Computed values

## reduced-density amorphous InGaZnO<sub>4</sub> (ρ = 5.24 g cm⁻³), nearest metal to an H on metal at an O vacancy holding one H (charge -1; with two electrons trapped on metals)
HSE06 ΔSCF on r2SCAN geometries results
remark: not checked against measurements; a learned potential made the glass; some sites may ionize in a larger cell; some sites include a lasting rearrangement of the glass; most sites are probably less stable than at charge +1
scatter (1σ) of the core-level Ga 2p binding-energy shift (over 15 sites where that is Ga): 0.30 eV